Computed values

With r2SCAN+rVV10//rev-vdW-DF2, we obtain for the dissociation of adsorbed CCHCH2CCCH2CH2CO into adsorbed CCHCHCCCH2CH2CO and H on Ir(211) (remark: not checked against measurements) a reaction energy (each species adsorbed separately) of -0.58 eV.
Calculations on splitting of Ti(NH3)Br3* into TiBr3* + NH3* on the mixed nitrogen/titanium-terminated TiN(100) surface with RPBE//rev-vdW-DF2 (remark: this method puts whole depositions too far uphill) yield a reaction energy (each species adsorbed separately) of 0.14 eV.
Calculations on hydrogen loss from adsorbed HCN (HCN* → CN* + H*) on the Ni/Si-terminated NiSi(010) slab with bulk axes b < a < c with optB88-vdW//rev-vdW-DF2 (remark: not checked against measurements) yield a reaction energy (each species adsorbed separately) of 0.18 eV.
With optB88-vdW//rev-vdW-DF2, we obtain for the reaction MoO(NH)Cl2* → Mo(NH)Cl2* + O* on Mo/N-terminated β-Mo2N(001) (remark: this method puts whole depositions too far uphill) a reaction energy (each species adsorbed separately) of 0.96 eV.
Calculations on the dissociation of adsorbed CCHCHCHC into adsorbed CCHCHCC and H on Cu(111) with rev-vdW-DF2 (remark: not checked against measurements) yield a reaction energy (each species adsorbed separately) of 0.65 eV.
Calculations on the reaction Hdmap* → dmap* + H* on Ni(111) (Hdmap: 1-dimethylamino-2-propanol, dmap: 1-dimethylamino-2-propoxide) with optB88-vdW//rev-vdW-DF2 (remark: not checked against measurements) yield a reaction energy (each species adsorbed separately) of -0.81 eV.
With r2SCAN+rVV10//rev-vdW-DF2, we obtain for the reaction CoCp(CO)* → Co(CO)* + (Cp)* on Co(0001) (remark: this method puts whole depositions too far uphill) a reaction energy (each species adsorbed separately) of 0.37 eV.
With rev-vdW-DF2, we obtain for *CHNH → *CNH + *H on the Hf/N-terminated HfN(100) facet (remark: not checked against measurements; the program warned about an electronic state) a reaction energy (each species adsorbed separately) of 0.54 eV.
With rev-vdW-DF2//r2SCAN+rVV10, we obtain for the etch step Cl2(g) → 2 Cl (each on 1 Ta) (Cl2 breaking its Cl-Cl bond) on TaC (100) surface, no adsorbates (surface area of 1.29 nm² per cell) (remark: not checked against measurements) a reaction energy (from the separated reactants to the product) of -4.81 eV.
With r2SCAN on r2SCAN+rVV10 geometries, we obtain for the reaction Si-Si + H2 → Si-H + H-Si of one molecule with one Si-Si bond in amorphous SiC:H dielectric whose H atomic fraction is 42% (represented by Si40C44H60) (at one representative 2.28 Å bond, attacked Si coordinated to 2 C and 2 Si, leaving Si coordinated to 3 C and 1 Si at 103°, 112° and 117° to that bond) (remark: the same calculation in r2SCAN+rVV10 missed its lab check on reaction energies; the glass is a bond-switching model) a reaction energy (from the free gas and the empty glass, negative if favourable) of 1.00 eV.
Calculations on the reaction [C2H3O2]* + WF6 → F* + [C2H3O2]WF5 at a full inhibitor layer of acetic acid (bound by AcOH + NH2* → C2H3O2* + NH3; 4.3 per nm²), less one molecule per cell, on amorphous Si3N4 with 4.3 NH2 and 4.3 NH per 100 Å² of surface (A = 1.16 nm² per cell) with rev-vdW-DF2//r2SCAN+rVV10 (remark: not checked against measurements; its edge-sharing tetrahedra may be unusually reactive; one patch of a glass that a learned potential made; the slab has a lower form) yield a reaction energy (from the separated reactants to the separated products) of -0.07 eV.
Calculations on the reaction InMe3 → InMe2* + Me* (dissociative adsorption) on Rh(111) clean surface (A = 0.99 nm² per surface cell) with r2SCAN+rVV10 (remark: not checked against measurements; r2SCAN+rVV10's magnetism here may be an artefact) yield a reaction energy (from the separated reactants to the product) of -2.72 eV.
With r2SCAN+rVV10//rev-vdW-DF2, we obtain for *CH2CCCHCHC → *CHCCCHCHC + *H on the Al/Ir-terminated IrAl(110) facet (remark: not checked against measurements) a reaction energy (each species adsorbed separately) of 0.00 eV.
Calculations on SiBrI2(ads) → SiI2(ads) + Br(ads) on Si-terminated TaSi2(10-12) with rev-vdW-DF2 (remark: not checked against measurements) yield a reaction energy (each species adsorbed separately) of -0.28 eV.
With RPBE//rev-vdW-DF2, we obtain for P2* -> 2 P* on Al-terminated Al3Ta(110) (remark: not checked against measurements) a reaction energy (each species adsorbed separately) of 0.22 eV.
Calculations on the reaction Si-O + H2O → Si-OH + H-O of one molecule with one Si-O bond in CaMgSi2O6 glass (at a representative 1.68 Å Si–O bond, with the attacked Si coordinated by 4 O, and the leaving O by 2 Si and 1 Ca at 89° and 124° to that bond) with r2SCAN+rVV10 (remark: this method missed its lab check on reaction energies; a learned potential made the glass; other bonds change too; the search is unsure in glasses with a metal; includes a lasting rearrangement of the glass) yield a reaction energy (from the free gas and the empty glass, negative if favourable) of 0.34 eV.
With optB88-vdW//rev-vdW-DF2, we obtain for CH3NH* → CH3* + NH* on Mo(321) (remark: not checked against measurements) a reaction energy (each species adsorbed separately) of -0.86 eV.
With RPBE//rev-vdW-DF2, we obtain for Ta(HBr)NBr3* dissociation into TaNBr3* + HBr* on the nitrogen-terminated (10-11) surface of ε-TaN (remark: this method puts whole depositions too far uphill) a reaction energy (each species adsorbed separately) of -1.11 eV.
Calculations on the etch step (*Ge)GeCl3 → *GeCl + GeCl2(g) (GeCl2 leaving; once the site has reacted with 2 HCl) on mono-Cl-terminated Ge(111), one Cl per top-layer Ge (surface area of 1.25 nm² per cell) with RPBE//r2SCAN+rVV10 (remark: not checked against measurements; includes the strain of a crowded layer) yield a reaction energy (to the adsorbed products, before desorption) of -1.42 eV.
With r2SCAN+rVV10//rev-vdW-DF2, we obtain for the reaction Ir(CH2CHCH2)(CH2CHCH)* → Ir(CH2CHCH2)* + CH2CHCH* on Si-terminated IrSi(011) (axes b < a < c) (remark: this method puts whole depositions too far uphill) a reaction energy (each species adsorbed separately) of -0.40 eV.
Calculations on the reaction PH* → P* + H* (decomposition of an adsorbed fragment; the group's H moves to a surface Si atom that is two bonds from its site) bridging the two atoms of one dimer (Si and Si) on otherwise unpassivated Si(001)-(2×1) (A = 2.36 nm² per surface cell) with r2SCAN+rVV10 (remark: not checked against measurements; the path was followed in a higher electronic state) yield a reaction energy of -0.05 eV.
With r2SCAN+rVV10, we obtain for the reaction HfCl4 → HfCl3* + Cl* (dissociative adsorption) on adsorbate-free amorphous HfO2 (in-plane supercell area of 1.19 nm²) (remark: not checked against measurements; one patch of a glass that a learned potential made) a reaction energy (from the separated reactants to the product) of -2.63 eV and a reaction energy (from the separated reactants to the product, at the best site found) of -3.80 eV.
Calculations on the reaction CH2CC* → CHCC* + H* on W(110) with rev-vdW-DF2 (remark: not checked against measurements) yield a reaction energy (each species adsorbed separately) of -0.29 eV.
With RPBE//rev-vdW-DF2, we obtain for the reaction Ti(N(CH3)2)2(Cp)* → Ti(N(CH3)2)(Cp)* + N(CH3)2* on Si-terminated C49-TiSi2(021) (axes a < c < b) (remark: this method puts whole depositions too far uphill) a reaction energy (each species adsorbed separately) of -0.87 eV.